Simulation summary

According to DFT (r2SCAN), a neutral Ni vacancy in SrNi2Al9 (P6/mmm) (24-atom cell, from the pure elements) has a formation energy E_f of 2.1 eV.
At the DFT (PBEsol) level, a neutral missing Co atom (site 2 of 3) in Ti2MoCo9 (R3m) (36 atoms/cell) shows a density of electronic states g(E) within roughly 0.4 eV on either side of the Fermi level of 1.283 states/eV per atom, a degree of spin polarisation around EF of -5.30 %, a total magnetic moment per cell of 2.416 μB and a maximum spin magnetic moment on a single atom of 0.461 μB.